Computed values

Task: estimate the MACE-MPA-0 (machine-learned potential) result for GaAg₂ in P-62m.
Answer: energy of formation -0.06 eV/atom

Task: estimate the PET-OMat-S (machine-learned potential) result for indium at the germanium position (In_Ge) (next to 3 Ge and 1 Sn) in ordered Sn₀.₂₅Ge₀.₇₅ in P6₃mc (1 in 24).
Answer: substitution energy 0.30 eV

Q: What does GGA-PBEsol give for the neutral indium vacancy (V_In) (site 2 of 3) in ordered In₁.₅Al₀.₅O₃ in R3 (40-atom cell)?
A: The net spin moment of the cell is 3 μB and the largest spin moment on one atom is 0.488 μB.

Q: What does GGA-PBE give for a (0001) slab of Te in P3₁21 (6.0 Å film)?
A: The electron affinity is 5.42 eV.
In the lab, Te (P3121) shows an electron affinity of 4.6 eV.

Task: estimate the PBE+D3(BJ) result for an ultrathin sheet of SnHgSe₃ in P3m1 (2 layers).
Answer: density of states within about 0.2 eV of the Fermi level 0.434 states/eV per atom

Q: What does r2SCAN+D3(BJ) give for Br substituting for Te (site 7 of 8) in MoW3Te8 in Pm (6.25% Br)?
A: The density of states within about 0.4 eV of the Fermi level is 0.245 states/eV per atom.

Task: estimate the MACE-MPA-0 (machine-learned potential) result for Si6C3SnGe2 in Cm.
Answer: bulk modulus 110 GPa

Q: What does r²SCAN give for the neutral hafnium vacancy (V_Hf) in Hf₂Ge in I4/mcm (24-atom cell, Hf-rich) (remark: doubtful: it includes the strain energy of another functional's geometry)?
A: The defect formation energy is 4.29 eV.

Task: estimate the SCAN result for In₅Ag₄Au₂Sn in Cm (remark: doubtful: it includes the strain energy of another functional's geometry).
Answer: energy of formation -0.04 eV/atom

Q: What does PET-OMat-S (machine-learned potential) give for a neutral As vacancy (next to 4 In) in InGaAs2 in R3m (32-atom cell, from the pure elements)?
A: The defect formation energy is 1.96 eV.

Task: estimate the GGA-PBEsol result for R8 Sn.
Answer: density of states within about 0.2 eV of the Fermi level 0.215 states/eV per atom

Q: What does r²SCAN give for a (100) slab of HInO₂ in Pmn2₁ (8.3 Å film)?
A: The surface energy is 1.44 J/m2.

Q: What does PET-OMat-S (machine-learned potential) give for aluminum at the cobalt position (Al_Co) (site 2 of 2) in Ni₂Co₃Si₁₀ in C2/m (1 in 6)?
A: The substitution energy is 3.17 eV.

Task: estimate the GGA-PBE result for a (11-20) slab of AlGaO₃ in R3c (7.3 Å film).
Answer: ionization energy 7.14 eV

Q: What does GGA-PBE give for a (11-20) thin film of InBP₂ (about 7 Å thick (on the ordered crystal's own axes), with Sb for the outermost P)?
A: The electron affinity is 4.24 eV.

Task: estimate the rev-vdW-DF2 result for Bi substituting for Nb (site 1 of 2) in Nb2WMoS8 in Pmm2 (12.5% Bi).
Answer: density of states within about 0.4 eV of the Fermi level 0.412 states/eV per atom

Task: estimate the revTPSS result for the neutral niobium vacancy (V_Nb) in ordered Ta₀.₅Nb₀.₅C in P4/mmm (32-atom cell, from the pure elements) (remark: doubtful: it includes the strain energy of another functional's geometry).
Answer: defect formation energy 4.44 eV

Task: estimate the vdW-DF-C09 result for an ultrathin sheet of P (under +0.8% of biaxial strain in its plane).
Answer: electron affinity 4.15 eV

Q: What does r²SCAN give for a neutral aluminum-on-scandium antisite (Al_Sc) in AlScIn₂O₄ in P-3m1 (32-atom cell, from the pure elements)?
A: The defect formation energy is 1.26 eV.

Q: What does vdW-DF-cx give for Y2Mn2O7 in Fd-3m?
A: The largest spin moment on one atom is 2.700 μB.

Q: What does GGA-PBE give for a (001) slab of wolframite-type TaScO₄ (10.3 Å film)?
A: The electron affinity is 3.40 eV.

Task: estimate the GGA-PBEsol result for the neutral gallium vacancy (V_Ga) in MgGaInO₄ in R3m (28-atom cell).
Answer: calculated widest gap near the Fermi level 1.794 eV and calculated gap between filled and empty levels 0.000 eV

Q: What does r²SCAN give for a (100) slab of ordered MoAs₀.₅P₀.₅ in Pmn2₁ (9.8 Å film)?
A: The density of states within about 0.2 eV of the Fermi level is 0.568 states/eV per atom.

Q: What does GGA-PBEsol give for ordered Mg₀.₅Cd₀.₂₅Zn₀.₂₅O in Pm?
A: The elastic Debye temperature is 392.6 K.